First-principles data

Compound	Symmetry	lab value	Functional	Remark	Formation energy per atom [eV per atom]
Au4MnTe4	I-42m	-	r²SCAN	-	-0.1
Co4PtNi	P-6m2	-	r²SCAN	-	0.0
Sc3Ag3VS8	R-3m	-	PET-OMat-S (machine-learned potential)	-	-1.1
HgPbSTe	R3m	-	PBEsol	-	-0.1
ScHfPt4Si2	Amm2	-	r²SCAN	-	-1.2
CoIr2Ni3Si6	P4mm	-	HSE06	doubtful: it includes the strain energy of another functional's geometry	-0.5
Ba4Cu	Fdd2	-	r²SCAN	-	0.0
Ti5Co	P4/mmm	-	r²SCAN	doubtful: it includes the strain energy of another functional's geometry	-0.1
Zr3Pd2Ni2Bi2P2	Pm	-	PBEsol	-	-0.7
Mg3CdHf4Co6	Pm	-	LDA	doubtful: it includes the strain energy of another functional's geometry	-0.1
Cu2ZnO4	I41/a	-	MACE-MPA-0 (machine-learned potential)	-	-0.8
SnGeSe2	P4/mmm	-	rVV10	-	-0.3
NbPt7	Fm-3m	-	PBEsol	-	-0.3
fluorite-type lead(IV) oxide	-	PbO2 (tetragonal, P42/mnm): formation enthalpy = -277.4 kJ/mol (298 K)	r²SCAN	-	-0.9
MoWIr4In2	P4/mmm	-	r²SCAN	-	-0.3
RuPd4IrSi3	Amm2	-	MACE-MPA-0 (machine-learned potential)	-	-0.6